Crystal; Case; Functional; Remark; Result
NH2-terminated α-cristobalite SiO2(101) (4.9 NH2/nm²); band of the Si-N stretch of NH2 bonded to Hf and Si (one mode per cell) at the reacting site after the step N-H* + Hf(NEtMe)4 → N-Hf(NEtMe)3* + HNEtMe, 1.6 nm² per periodic cell; r2SCAN+rVV10; "such values missed their lab check in r2SCAN+rVV10; one of several forms of this termination; the product may have lower forms; less sure, as it couples to atoms that were held"; "harmonic vibrational frequency 791 cm⁻¹; harmonic wavenumber ν̃ of the deuterated analogue (D instead of H) 771 cm⁻¹"
amorphous phase of Ga2O3; reaction Ga-O + NH3 → Ga-NH2 + H-O of one molecule with one Ga-O bond, at the top of the barrier, for one 1.78 Å bond picked for a low TS, first shell of attacked Ga: 4 O, of leaving O: 2 Ga, angle at that O: 140°; r2SCAN+rVV10; "a learned potential made the glass; other bonds change too; the attacked bond doesn't fully break"; "partial charge of the attacked gallium from Bader analysis 1.95 e; net Bader charge on the departing O -1.31 e; net atomic charge of the molecule's N from Bader analysis -1.42 e; q_Bader(transferred H) 0.58 e"
reaction Ir(MeCp)(cod)* → Ir(MeCp)* + cod* on Ir(111) precovered with 7.4 O per nm²; 1.61 nm² cell, cod: 1,5-cyclooctadiene; harmonic transition-state theory on optB88-vdW//rev-vdW-DF2; "the same calculation in rev-vdW-DF2 missed its lab check on clean surfaces' barriers; DFT didn't follow the whole path; may be too fast, as any rise to the separated fragments isn't counted"; log10(sr) at 300 °C, with sr the reactive sticking coefficient without blocking by the layer -6.0
oxidative addition RhCl3(g) + PH3(g) → RhH(PH2)Cl3(g); -; ωB97X-D3(BJ); "a ground state's spin is unsure; a species has a lower, rearranged form; the bond is only partly broken in the product"; "P···H distance for the cleaved bond in the product 1.71 Å; MBO(P···H) for the cleaved bond in the product 0.39; length of the newly formed Rh–P bond in the product 2.28 Å; Mayer bond order (MBO) of the newly formed Rh–P bond in the product 0.87; length of the newly formed Rh–H bond in the product 1.56 Å; Mayer bond order (MBO) of the newly formed Rh–H bond in the product 0.54"